With DFT (r2SCAN), we obtain for PrPt3P (P4/nmm, No. 129) (remark: 4f moments left out) a magnetic moment of 0.0 μ_B/atom.

With DFT-PBEsol, we obtain for Nd6Cu16Al7 (Fm-3m, No. 225) (compare: mixture) (remark: 4f levels left out) a V_PBEsol of 16.42 A^3/atom and a PBEsol formation energy of -0.308 eV/atom.

Calculations on the Rh/Ru(0001) surface strained by −2% with PBE yield a lowest ΔE for place exchange with the second layer of 0.32 eV, a vertical distance of OH above the scaling line of 0.01 eV, an oxygen reduction reaction (ORR) overpotential of 1.23 V and a hydrogen overvoltage of 0.21 V.

Calculations on Ga2AsSb on InAs at +0.6% strain, cation first with DFT-PBEsol yield an unsigned barrier strain of 4.04 %.

Calculations on Cs3KCuCl5 (Imm2, No. 44) with rev-vdW-DF2 yield a calculated direct band gap of 2.42 eV.

With DFT (r2SCAN), we obtain for AuGa (Pnma) a ΔEf of -0.2 eV/atom.

With r2SCAN+rVV10, we obtain for cubic perovskite lead(II) zirconate a magnetic moment of 0.0 μ_B/atom.

Calculations on UW2Si2C (P4/mmm) with DFT (r2SCAN) (remark: the magnetic order is undecided) yield a highest magnetic moment on any atom of 1.98 μ_B, a saturation magnetisation μ_0M_s of 0.28 T, a spin polarization ratio at the Fermi energy (absolute value) of 46 % and a ferromagnetic stabilization energy relative to the lowest competing magnetic order of 2 meV per magnetic atom.

With DD-r2SCANH with spin-orbit coupling, we obtain for Ba2P2O7 (Pnma) a calculated band-gap energy of 9.2 eV.

With DFT (r2SCAN), we obtain for Pb5Bi3Te10 (P-3m1) a magnetic moment of 0.0 μ_B/atom.

With DFT-PBEsol, we obtain for RhPtSb (Pnma, No. 62) a ΔEf of -0.3 eV/atom.

Calculations on SiO2: α-quartz with 2 C, 1 O and 2 H added, structure 276b90 with PBEsol yield an energy relative to the starting structure of -0.03 eV.